First-principles data

| Crystal | Symmetry | Case | Functional | Result |
|---|---|---|---|---|
| O-form P2O5 | - | neutral O monovacancy (site 2 of 3), 42-atom supercell | DFT (PBEsol) | mean outward shift of the defect site's first shell of neighbours -0.217 Å; largest shift of a host atom 0.292 Å |
| La8O4SeS7 | P1 | - | MACE-MPA-0 (machine-learned potential) | volume 23.0 Å³ per atom |